Simulation summary

At the r2SCAN meta-GGA level, manganese arsenide (MnAs4) (space group C2/m, no. 12) shows a V/N of 21.3 Å³/atom. According to r2SCAN meta-GGA, intermetallic Hf5Co2In4 (space group Pbam, no. 55) has an E_f of -0.34 eV per atom. At the r2SCAN meta-GGA level, intermetallic La4PdCu3 (space group Pmm2, no. 25) shows a shear modulus of 9.7 GPa, a Young's modulus of elasticity of 27.5 GPa, a Poisson coefficient of 0.41, a crystallographic density D_x of 7.00 g/cm^3, a bulk modulus B of 53.1 GPa and an elastic anisotropy index Aᵁ of 1.6. According to HSE06 hybrid DFT, cesium praseodymium samarium telluride (Cs3Pr2SmTe6) (space group C2/m, no. 12) (remark: 4f levels left out) has a computed direct band gap of 2.42 eV, a computed band gap with SOC of 1.60 eV and a computed minimum direct band gap with spin-orbit coupling of 2.30 eV. According to r2SCAN meta-GGA, GePd4Sb3Sr2 (space group P-4m2, no. 115) has an average QTAIM charge of Sr of 1.43 e, an average QTAIM charge of Pd of -0.66 e, an average QTAIM charge of Ge of -0.02 e and an average QTAIM charge of Sb of -0.07 e. According to r²SCAN+U+rVV10, cesium potassium cobalt bromide (CsKCo2Br6) (space group C2/c, no. 15) has a mean atomic spin moment of cobalt including its induced spin density of 3 μB. At the r²SCAN+rVV10 level, C2H7NO3S (space group P21/c, no. 14) shows a B/G of 2.27, a longitudinal elastic wave velocity (v_l) of 4.49 km/s, a transverse sound velocity of 2.36 km/s, an average elastic wave velocity v_m of 2.64 km/s, a characteristic Debye temperature Θ of 391 K and a κ_ph,min of 1.3 W/m-K. At the r2SCAN meta-GGA level, calcium copper tin antimonide (Ca2Cu4SnSb3) (space group P-4m2, no. 115) shows a minimum copper–antimony bond distance d_min of 2.52 Å, a minimum copper–tin bond distance d_min of 2.68 Å and a minimum calcium–antimony bond distance d_min of 3.29 Å.